Calculated properties

Calculations on Mn2SnPb3 (Fmm2) (+2.4% biaxial strain in the (001) plane) with DFT (r2SCAN) yield a theoretical energy gap of 0.0 eV.